1. cubic YRh₃C (space group Pm3̄m): PET-OMAD-S (machine-learned potential) bulk modulus 205 GPa
2. Cs3KCl4 (space group Pm-3m): PBEsol bulk modulus 15 GPa
3. cubic ordered Rb₀.₂₅Na₀.₇₅Br (space group Pm3̄m): LDA bulk modulus 23 GPa
4. trigonal Rb₂PtC₂ (space group P3̄m1): PET-OMAD-S (machine-learned potential) bulk modulus 40 GPa